We ran PBEsol on TiZr2Y3N6 [C2/m] and found that its formation energy is -1.9 eV/atom.
When VMoS2Se2 [P-6m2] is calculated with RPA@PBEsol (remark: doubtful: it includes the strain energy of another functional's geometry), the formation energy is -0.9 eV/atom.
When BiO2 [C2/c] is calculated with r2SCAN, the formation energy is -1.1 eV/atom.
When Y3AlN [Pm-3m] is calculated with TM, the formation energy is -1.0 eV/atom.
When AgScTe2 [P-3m1] is calculated with r2SCAN+rVV10 (remark: doubtful: it includes the strain energy of another functional's geometry), the formation energy is -0.9 eV/atom.
We ran r2SCAN+rVV10 on TaV2N [C2/m] and found that its formation energy is -0.9 eV/atom.
When Ag2Ba2S2Se [C2/m] is calculated with BLYP (remark: doubtful: it includes the strain energy of another functional's geometry), the formation energy is -1.3 eV/atom.
When PdCuBa2Ge6 [Amm2] is calculated with HSE06, the formation energy is -0.5 eV/atom.
When CdCu2SiSSe3 [Cm] is calculated with LDA, the formation energy is -0.4 eV/atom.
We ran optB86b-vdW on Mg4SnS4Te [R3m] (remark: doubtful: it includes the strain energy of another functional's geometry) and found that its formation energy is -1.2 eV/atom.
When Zn7Pd [Fm-3m] is calculated with HSE06, the formation energy is -0.2 eV/atom.
We ran PBEsol on CrCu8 [I4/mmm] and found that its formation energy is 0.1 eV/atom.
We ran HSE06 on CaMgO2 [P3121] and found that its formation energy is -2.7 eV/atom.
We ran r2SCAN+D3(BJ)+SOC on GaZnBa [Imm2] and found that its formation energy is -0.4 eV/atom.
We ran r2SCAN on In5Al3Pd4 [P-43m] and found that its formation energy is -0.5 eV/atom.
When CsScS2 [P63/mmc] is calculated with r2SCAN+D3(BJ)-ATM, the formation energy is -2.1 eV/atom.
We ran PBEsol on BaAu5 [F-43m] and found that its formation energy is -0.4 eV/atom.
We ran OFR2 on InZn2Hf3 [P4/mmm] and found that its formation energy is -0.2 eV/atom.
We ran SG4 on Y3LuB4 [Cm] and found that its formation energy is -0.4 eV/atom.
When Pt4AlTa [F-43m] is calculated with PBEsol, the formation energy is -0.2 eV/atom.
When Ag2Cs4PAs [Amm2] is calculated with PET-MAD-S 1.6 (machine-learned potential), the formation energy is -0.4 eV/atom.
We ran PBEsol on CaSn2S3 [I4/mmm] and found that its formation energy is -1.0 eV/atom.
When In2Al2NP3 [Cm] is calculated with PET-OMat-S (machine-learned potential), the formation energy is -0.3 eV/atom.
We ran r2SCAN+D3(BJ) on BiLuSr2O6 [Fm-3m] and found that its formation energy is -2.7 eV/atom.